Calculated properties

Formula	Symmetry	Case	Theory	Result
As<sub>3</sub>GaIn<sub>4</sub>P<sub>2</sub>	Imm2, no. 44	+2% isotropic strain within the (100) plane	MACE-MPA-0 (machine-learned potential)	volume 28.0 Å³ per atom
Ge<sub>3</sub>Ho<sub>2</sub>Ni	P6/mmm, no. 191	-	PBE	formation energy -0.73 eV per atom
3R-Se<sub>2</sub>Ta	-	relaxed from R3m polymorph 1	PBE+D3(BJ)	formation energy -0.81 eV per atom
Ge<sub>2</sub>STe	Pm, no. 6	+1.6% (001) biaxial strain, out-of-plane dimension fixed	LDA	energy relative to the unstrained cell 4.526 meV/atom; mean in-plane stress, positive in tension 1.879 GPa